| Crystal | Symmetry | System | Method | Mean outward shift of the defect site's first shell of neighbours [Å] | Largest shift of a host atom [Å] |
|---|---|---|---|---|---|
| Zn₆Ir₃Mg₂ | C2/m | neutral iridium vacancy (next to 2 Mg and 10 Zn), 33-atom supercell | r2SCAN | 0.020 | 0.104 |
| Cu₂ScCaGe₂ | P-3m1 | neutral scandium vacancy, 24-atom supercell | r2SCAN | -0.076 | 0.112 |